First-principles data

When an isolated S⁰–Cd⁰ atom pair (lowest state identified, atoms colliding head-on, vs. initial relative kinetic energy) is calculated with scalar-relativistic MP2 (remark: not checked against measurements), the r$_{min}$ at 1 eV is 1.824 angstrom, the r$_{min}$ at 3 eV is 1.714 angstrom, the r$_{min}$ at 10 eV is 1.524 angstrom, the r$_{min}$ at 30 eV is 1.294 angstrom, the r$_{min}$ at 100 eV is 1.022 angstrom and the r$_{min}$ at 300 eV is 0.798 angstrom.
When an isolated Tc⁰–In⁰ atom pair (lowest state identified, atoms colliding head-on, vs. initial relative kinetic energy) is calculated with scalar-relativistic MP2 (remark: not checked against measurements), the r$_{min}$ at 1 eV is 2.110 angstrom, the r$_{min}$ at 3 eV is 1.956 angstrom, the r$_{min}$ at 10 eV is 1.740 angstrom, the r$_{min}$ at 30 eV is 1.484 angstrom, the r$_{min}$ at 100 eV is 1.196 angstrom and the r$_{min}$ at 300 eV is 0.939 angstrom.
We ran scalar-relativistic MP2 on an isolated Ni⁰–Pb⁰ atom pair (lowest state identified, atoms colliding head-on, vs. initial relative kinetic energy) (remark: not checked against measurements; lacks spin-orbit coupling, which matters here; far from CCSD(T), as second order isn't enough) and found that its r$_{min}$ at 1 eV is 1.752 angstrom, its r$_{min}$ at 3 eV is 1.698 angstrom and its r$_{min}$ at 10 eV is 1.575 angstrom.
We ran scalar-relativistic ωB97M-V on an isolated Ru⁰–Ir⁰ atom pair (lowest state identified, atoms colliding head-on, vs. initial relative kinetic energy) (remark: not checked against measurements; lacks spin-orbit coupling, which matters here) and found that its r$_{min}$ at 1 eV is 1.763 angstrom, its r$_{min}$ at 3 eV is 1.692 angstrom, its r$_{min}$ at 10 eV is 1.557 angstrom, its r$_{min}$ at 30 eV is 1.388 angstrom and its r$_{min}$ at 100 eV is 1.170 angstrom.
We ran scalar-relativistic Hartree-Fock on an isolated Zr⁰–Lu⁰ atom pair (lowest state identified, atoms colliding head-on, vs. initial relative kinetic energy) (remark: not checked against measurements) and found that its r$_{min}$ at 1 eV is 2.236 angstrom, its r$_{min}$ at 3 eV is 2.061 angstrom, its r$_{min}$ at 10 eV is 1.752 angstrom, its r$_{min}$ at 30 eV is 1.475 angstrom, its r$_{min}$ at 100 eV is 1.179 angstrom and its r$_{min}$ at 300 eV is 0.935 angstrom.
When an isolated pair of neutral Kr and Lu atoms (lowest electronic state found, head-on collision, by centre-of-mass energy) is calculated with scalar-relativistic CCSD(T) (remark: not checked against measurements), the r$_{min}$ at 1000 eV is 0.679 angstrom.
When an isolated W⁰–Ir⁰ atom pair (lowest state identified, atoms colliding head-on, vs. initial relative kinetic energy) is calculated with scalar-relativistic LDA (remark: not checked against measurements; lacks spin-orbit coupling, which matters here), the r$_{min}$ at 1 eV is 1.658 angstrom, the r$_{min}$ at 3 eV is 1.626 angstrom, the r$_{min}$ at 10 eV is 1.540 angstrom, the r$_{min}$ at 30 eV is 1.403 angstrom and the r$_{min}$ at 100 eV is 1.198 angstrom.
When an isolated pair of neutral Cl and Fe atoms (lowest electronic state found, head-on collision, by centre-of-mass energy) is calculated with scalar-relativistic LDA (remark: not checked against measurements), the r$_{min}$ at 1 eV is 1.499 angstrom, the r$_{min}$ at 3 eV is 1.445 angstrom, the r$_{min}$ at 10 eV is 1.318 angstrom, the r$_{min}$ at 30 eV is 1.132 angstrom, the r$_{min}$ at 100 eV is 0.882 angstrom and the r$_{min}$ at 300 eV is 0.687 angstrom.
We ran scalar-relativistic CCSD(T) on an isolated In⁰–Bi⁰ atom pair (lowest state identified, atoms colliding head-on, vs. initial relative kinetic energy) (remark: not checked against measurements; lacks spin-orbit coupling, which matters here) and found that its r$_{min}$ at 1 eV is 2.193 angstrom, its r$_{min}$ at 3 eV is 2.046 angstrom, its r$_{min}$ at 10 eV is 1.815 angstrom, its r$_{min}$ at 30 eV is 1.568 angstrom and its r$_{min}$ at 100 eV is 1.288 angstrom.
When an isolated Si⁰–Ag⁰ atom pair (lowest state identified, atoms colliding head-on, vs. initial relative kinetic energy) is calculated with scalar-relativistic Hartree-Fock (remark: not checked against measurements), the r$_{min}$ at 1 eV is 1.956 angstrom, the r$_{min}$ at 3 eV is 1.782 angstrom, the r$_{min}$ at 10 eV is 1.524 angstrom, the r$_{min}$ at 30 eV is 1.269 angstrom, the r$_{min}$ at 100 eV is 1.008 angstrom and the r$_{min}$ at 300 eV is 0.781 angstrom.
We ran scalar-relativistic PBE0 on an isolated Pt⁰–Hg⁰ atom pair (lowest state identified, atoms colliding head-on, vs. initial relative kinetic energy) (remark: not checked against measurements) and found that its r$_{min}$ at 300 eV is 1.041 angstrom, its r$_{min}$ at 1000 eV is 0.792 angstrom and its r$_{min}$ at 3000 eV is 0.596 angstrom.
When an isolated pair of neutral Lu and Os atoms (lowest electronic state found, head-on collision, by centre-of-mass energy) is calculated with scalar-relativistic CCSD(T) (remark: not checked against measurements; lacks spin-orbit coupling, which matters here), the r$_{min}$ at 10 eV is 1.582 angstrom, the r$_{min}$ at 30 eV is 1.410 angstrom and the r$_{min}$ at 100 eV is 1.186 angstrom.
When an isolated Sc⁰–W⁰ atom pair (lowest state identified, atoms colliding head-on, vs. initial relative kinetic energy) is calculated with scalar-relativistic PBE0 (remark: not checked against measurements; lacks spin-orbit coupling, which matters here), the r$_{min}$ at 1 eV is 1.732 angstrom, the r$_{min}$ at 3 eV is 1.649 angstrom, the r$_{min}$ at 10 eV is 1.495 angstrom, the r$_{min}$ at 30 eV is 1.302 angstrom and the r$_{min}$ at 100 eV is 1.059 angstrom.
We ran scalar-relativistic LDA on an isolated He⁰–Tc⁰ atom pair (lowest state identified, atoms colliding head-on, vs. initial relative kinetic energy) (remark: not checked against measurements) and found that its r$_{min}$ at 1 eV is 1.569 angstrom, its r$_{min}$ at 3 eV is 1.311 angstrom, its r$_{min}$ at 10 eV is 1.084 angstrom, its r$_{min}$ at 30 eV is 0.865 angstrom, its r$_{min}$ at 100 eV is 0.628 angstrom and its r$_{min}$ at 300 eV is 0.4412 angstrom.
When an isolated Se⁰–Rb⁰ atom pair (lowest state identified, atoms colliding head-on, vs. initial relative kinetic energy) is calculated with scalar-relativistic MP2 (remark: not checked against measurements), the r$_{min}$ at 1000 eV is 0.619 angstrom and the r$_{min}$ at 3000 eV is 0.4347 angstrom.
When an isolated As⁰–Nb⁰ atom pair (lowest state identified, atoms colliding head-on, vs. initial relative kinetic energy) is calculated with scalar-relativistic r2SCAN (remark: not checked against measurements), the r$_{min}$ at 1 eV is 1.804 angstrom, the r$_{min}$ at 3 eV is 1.737 angstrom, the r$_{min}$ at 10 eV is 1.593 angstrom, the r$_{min}$ at 30 eV is 1.379 angstrom, the r$_{min}$ at 100 eV is 1.109 angstrom and the r$_{min}$ at 300 eV is 0.855 angstrom.
We ran scalar-relativistic MP2 on an isolated Ti⁰–Ta⁰ atom pair (lowest state identified, atoms colliding head-on, vs. initial relative kinetic energy) (remark: not checked against measurements; lacks spin-orbit coupling, which matters here; far from CCSD(T), as second order isn't enough) and found that its r$_{min}$ at 10 eV is 1.415 angstrom and its r$_{min}$ at 30 eV is 1.262 angstrom.
When an isolated Be⁰–B⁰ atom pair (lowest state identified, atoms colliding head-on, vs. initial relative kinetic energy) is calculated with scalar-relativistic ωB97M-V (remark: not checked against measurements), the r$_{min}$ at 1000 eV is 0.1446 angstrom and the r$_{min}$ at 3000 eV is 0.0666 angstrom.
When an isolated pair of neutral Li and As atoms (lowest electronic state found, head-on collision, by centre-of-mass energy) is calculated with scalar-relativistic LDA (remark: not checked against measurements), the r$_{min}$ at 1000 eV is 0.2748 angstrom and the r$_{min}$ at 3000 eV is 0.1634 angstrom.
When an isolated Cr⁰–Ga⁰ atom pair (lowest state identified, atoms colliding head-on, vs. initial relative kinetic energy) is calculated with scalar-relativistic CCSD(T) (remark: not checked against measurements), the r$_{min}$ at 3000 eV is 0.3742 angstrom.
When an isolated Al⁰–Fe⁰ atom pair (lowest state identified, atoms colliding head-on, vs. initial relative kinetic energy) is calculated with scalar-relativistic ωB97M-V (remark: not checked against measurements), the r$_{min}$ at 1000 eV is 0.4383 angstrom and the r$_{min}$ at 3000 eV is 0.2897 angstrom.
When an isolated pair of neutral Ti and Ba atoms (lowest electronic state found, head-on collision, by centre-of-mass energy) is calculated with scalar-relativistic r2SCAN (remark: not checked against measurements), the r$_{min}$ at 300 eV is 0.869 angstrom, the r$_{min}$ at 1000 eV is 0.613 angstrom and the r$_{min}$ at 3000 eV is 0.4332 angstrom.
We ran scalar-relativistic Hartree-Fock on an isolated pair of neutral Xe and Os atoms (lowest electronic state found, head-on collision, by centre-of-mass energy) (remark: not checked against measurements; lacks spin-orbit coupling, which matters here) and found that its r$_{min}$ at 1 eV is 2.826 angstrom, its r$_{min}$ at 3 eV is 2.305 angstrom, its r$_{min}$ at 10 eV is 1.919 angstrom, its r$_{min}$ at 30 eV is 1.609 angstrom and its r$_{min}$ at 100 eV is 1.296 angstrom.
When an isolated N⁰–Na⁰ atom pair (lowest state identified, atoms colliding head-on, vs. initial relative kinetic energy) is calculated with scalar-relativistic Hartree-Fock (remark: not checked against measurements), the r$_{min}$ at 1 eV is 1.901 angstrom, the r$_{min}$ at 3 eV is 1.587 angstrom, the r$_{min}$ at 10 eV is 1.273 angstrom, the r$_{min}$ at 30 eV is 0.920 angstrom, the r$_{min}$ at 100 eV is 0.643 angstrom and the r$_{min}$ at 300 eV is 0.453 angstrom.
When an isolated pair of neutral Cr and I atoms (lowest electronic state found, head-on collision, by centre-of-mass energy) is calculated with scalar-relativistic CCSD(T) (remark: not checked against measurements; less sure, as one determinant describes the pair poorly), the r$_{min}$ at 3000 eV is 0.4383 angstrom.
When an isolated In⁰–W⁰ atom pair (lowest state identified, atoms colliding head-on, vs. initial relative kinetic energy) is calculated with scalar-relativistic CCSD(T) (remark: not checked against measurements; lacks spin-orbit coupling, which matters here), the r$_{min}$ at 1 eV is 2.144 angstrom, the r$_{min}$ at 3 eV is 2.023 angstrom, the r$_{min}$ at 30 eV is 1.530 angstrom and the r$_{min}$ at 100 eV is 1.237 angstrom.
When an isolated pair of neutral He and Lu atoms (lowest electronic state found, head-on collision, by centre-of-mass energy) is calculated with scalar-relativistic CCSD(T) (remark: not checked against measurements; less sure, as one determinant describes the pair poorly), the r$_{min}$ at 1 eV is 1.820 angstrom.
When an isolated B⁰–Ni⁰ atom pair (lowest state identified, atoms colliding head-on, vs. initial relative kinetic energy) is calculated with scalar-relativistic ωB97M-V (remark: not checked against measurements), the r$_{min}$ at 1000 eV is 0.3179 angstrom and the r$_{min}$ at 3000 eV is 0.196 angstrom.
When an isolated Mg⁰–Ti⁰ atom pair (lowest state identified, atoms colliding head-on, vs. initial relative kinetic energy) is calculated with scalar-relativistic r2SCAN (remark: not checked against measurements), the r$_{min}$ at 300 eV is 0.628 angstrom, the r$_{min}$ at 1000 eV is 0.4194 angstrom and the r$_{min}$ at 3000 eV is 0.2638 angstrom.
We ran scalar-relativistic MP2 on an isolated B⁰–Ti⁰ atom pair (lowest state identified, atoms colliding head-on, vs. initial relative kinetic energy) (remark: not checked against measurements) and found that its r$_{min}$ at 3000 eV is 0.1825 angstrom.
When an isolated Ge⁰–Ir⁰ atom pair (lowest state identified, atoms colliding head-on, vs. initial relative kinetic energy) is calculated with scalar-relativistic ωB97M-V (remark: not checked against measurements; lacks spin-orbit coupling, which matters here), the r$_{min}$ at 1 eV is 1.731 angstrom, the r$_{min}$ at 3 eV is 1.676 angstrom, the r$_{min}$ at 10 eV is 1.551 angstrom, the r$_{min}$ at 30 eV is 1.372 angstrom, the r$_{min}$ at 100 eV is 1.133 angstrom and the r$_{min}$ at 300 eV is 0.901 angstrom.
We ran scalar-relativistic CCSD(T) on an isolated Ca⁰–Xe⁰ atom pair (lowest state identified, atoms colliding head-on, vs. initial relative kinetic energy) (remark: not checked against measurements) and found that its r$_{min}$ at 1000 eV is 0.611 angstrom and its r$_{min}$ at 3000 eV is 0.4193 angstrom.